[PBE+D3(BJ)] Sn3GeSe8 (#164), nanosheet, 1 layer thick: cleavage energy = 0.38 J/m2